Computed values

With harmonic transition-state theory on rev-vdW-DF2, we obtain for the reaction Mo(N(CH3)2)4* → Mo(N(CH3)2)3* + N(CH3)2* on Si-terminated tetragonal MoSi2(112) precovered with 15.7 Si per nm² (slab area 1.65 × 10⁻¹⁴ cm² per cell) (remark: this method missed its lab check on clean surfaces' barriers; the surface itself rearranges; an adsorbed state may be short-lived; the layer rearranges into a lower form than its reference; the barrier may be too high, as the path starts above the reactants' lowest state; the search may have missed a lower arrangement of the layer; the layer is metastable) a log10(k<sub>rev</sub>/s⁻¹) at 300 °C, per site at unit coverages of -6.5.
Calculations on the reaction C2H2* → CHC* + H* on Mo(110) precovered with 10.7 O per nm² (1.12 nm² cell) with harmonic transition-state theory on optB88-vdW//rev-vdW-DF2 (remark: the same calculation in rev-vdW-DF2 missed its lab check on clean surfaces' barriers; the layer rearranges into a lower form than its reference; the layer has a lower arrangement that the search missed; the layer rearranges into a higher form than its reference, and a lower one may exist) yield a log10(k<sub>rev</sub>/s⁻¹) at 300 °C, per site at unit coverages of 4.9.